Simulation summary

| formula | space group | case | theory | remark | result |
|---|---|---|---|---|---|
| Li2MnO2 | P-3m1 | - | GGA-PBE | - | maximum local spin moment 4.159 μ_B |
| V3Cr6Co3C2 | Imm2 | - | GGA-PBE | - | formation energy per atom -0.01 eV/atom |
| ordered MoS0.5Se1.5 | P-3m1 | +1.5% biaxial strain in the (0001) plane | r²SCAN+D3(BJ) | - | orientationally averaged effective hole mass (harmonic average) 0.866 m_0 |
| Ge2Si | Imma | +1.5% shear strain between [001] and [100] | HSE06@PBE | - | theoretical bandgap 0.93 eV |
| MgGeO2 | C2/m | - | DFT-LDA | doubtful: it relaxed to a cell whose proportions differ from the given one's by over 8% | atomic volume 14.5 Å3/atom |
| TaRu3 | R-3m | - | PET-OMat-S (machine-learned potential) | - | formation energy per atom -0.18 eV/atom |
| Sr4CoWO8 | Cmmm | - | PBE+U | - | atomic volume 14.6 Å3/atom |
| ordered CdS0.75Se0.25 | Amm2 | +1.5% uniaxial strain along [010] | Stillinger-Weber (force field) | - | energy relative to the unstrained structure 1.651 meV per atom; uniaxial normal stress (compression negative) 1.403 GPa |
| In4NPAs2 | P-42m | - | PET-MAD-S 1.6 (machine-learned potential) | - | lowest zone-centre optic mode frequency (negative when imaginary) 62.27 cm-1 |
| Ba2AuSbS4 | Pmmm | - | PBE+D3(BJ) | - | DOS near E_F (about ±0.2 eV) 0.275 states/eV per atom |
| Mg2HfPbO6 | Amm2 | - | DFT-LDA | - | atomic volume 14.2 Å3/atom |
| TaV3C4 | P-6m2 | on the lattice of TaNb3C4 | DFT-LDA | - | DOS near E_F (about ±0.2 eV) 0.729 states/eV per atom |